KHg2Cl5 (space group Immm) was studied in r2SCAN meta-GGA (remark: doubtful), where its reciprocal of the direction-averaged inverse hole effective mass equals 2.624 m₀.

Al3In3P4As2 (space group P3m1, No. 156) was studied in r2SCAN meta-GGA, where its reciprocal of the direction-averaged inverse hole effective mass equals 0.288 m₀.

K2LiGaF6 (space group Fm-3m) was studied in DFT (PBEsol) (remark: doubtful), where its reciprocal of the direction-averaged inverse hole effective mass equals 2.690 m₀.

Within DFT-LDA, orthorhombic KCNS (+3% strain applied along the [100] axis) (remark: doubtful) is found to have a reciprocal of the direction-averaged inverse hole effective mass of 1.380 m₀.

Within WC, wurtzite ZnTe is found to have a reciprocal of the direction-averaged inverse hole effective mass of 0.220 m₀. When ZnTe (zincblende, F-43m) is measured, the hole mass is 0.6 m_e.

Within PBEsol+D3, hexagonal GaP ([1-100]–[11-20] shear strain: +2.25%) is found to have a reciprocal of the direction-averaged inverse hole effective mass of 0.258 m₀, an energy difference ΔE with respect to the unstrained lattice of 1.629 meV/atom and a σ_shear of 1.139 GPa. Measurements on unstrained GaP (F-43m) find a hole mass of 0.6 m_e (single value).

AlCaCuSe3 (space group Cm, No. 8) was studied in SG4 (remark: doubtful), where its reciprocal of the direction-averaged inverse hole effective mass equals 0.732 m₀.

Within DFT (PBEsol), Rb2PdHg2Cl8 (space group C2/m) (remark: doubtful) is found to have a reciprocal of the direction-averaged inverse hole effective mass of 2.750 m₀.

Within r2SCAN+D4, C2H4N2S2 (space group P21/c, No. 14) (at a pressure of 1 GPa) (remark: doubtful) is found to have a reciprocal of the direction-averaged inverse hole effective mass of 2.555 m₀.

ZnBaO2 (space group P3121, No. 152) was studied in WC, where its reciprocal of the direction-averaged inverse hole effective mass equals 2.432 m₀.

Within DFT (PBEsol), Ag3BrI2 (space group Imm2, No. 44) is found to have a reciprocal of the direction-averaged inverse hole effective mass of 0.401 m₀, a Hill shear modulus of 5.66 GPa, an E_VRH of 16.10 GPa, a Poisson's ratio from the Hill-averaged bulk and shear moduli of 0.423 and a longitudinal sound speed in the polycrystalline material of 2.724 km s⁻¹.

Within TASK, NaBa2O6At (space group Fm-3m) (remark: doubtful) is found to have a reciprocal of the direction-averaged inverse hole effective mass of 1.886 m₀.

Within DFT (PBEsol), γ-MgH2 (space group Pbcn) (-0.8% uniaxial strain along [010]) is found to have a reciprocal of the direction-averaged inverse hole effective mass of 1.053 m₀, an energy difference ΔE with respect to the unstrained lattice of 0.171 meV/atom and a uniaxial stress (tension positive) of -0.573 GPa.

Within r2SCAN+rVV10, Ga2Te5 (space group C2/c, No. 15) is found to have a reciprocal of the direction-averaged inverse hole effective mass of 0.327 m₀.

Hf2CaSrO6 (space group I-42m, No. 121) was studied in r2SCAN+rVV10, where its reciprocal of the direction-averaged inverse hole effective mass equals 1.088 m₀.

Within DFT (PBEsol), AlGaAs2 (space group P-4m2, No. 115) is found to have a reciprocal of the direction-averaged inverse hole effective mass of 0.155 m₀.